When Al4As5BiIn2 (#156) (-1.5% isotropic strain within the (0001) plane) is calculated with DFT (PBEsol), the volume is 25.4 Å³ per atom.
When MoReSe8W2 (#44) is calculated with r²SCAN+D3(BJ), the density of states N(E) averaged over approximately E_F ± 0.4 eV is 0.220 states/eV per atom.
When skutterudite LaRu4Sb12 (under uniaxial strain of +1.5% in the [001] direction) is calculated with r²SCAN+rVV10, the density of states N(E) averaged over approximately E_F ± 0.4 eV is 0.515 states/eV per atom.
We ran DFT-LDA on AgCu5Ru2 (#156) (remark: doubtful: the average over energy may be far from the value at the Fermi level itself, and can even change the other way) and found that its density of states N(E) averaged over approximately E_F ± 0.2 eV is 0.818 states/eV per atom.
When Co4Ge2Si2Zr3 (#71) is calculated with r2SCAN meta-GGA, the Debye temperature from elastic wave velocities is 524.1 K.
When GeZn3 (#71) is calculated with PET-MAD-S 1.6 (machine-learned potential), the volume is 16.2 Å³ per atom.
We ran DFT-LDA on stannite-type CdCu2GeTe4 (under +1.5% shear between [110] and [001]) and found that its strain energy is 0.560 meV/atom and its stress in shear is 0.448 GPa.
When C2LaRu (#63) (under +4.5% shear between [001] and [100]) is calculated with DFT (PBEsol), the density of states N(E) averaged over approximately E_F ± 0.2 eV is 0.544 states/eV per atom, the strain energy is 11.49 meV/atom and the stress in shear is 5.856 GPa.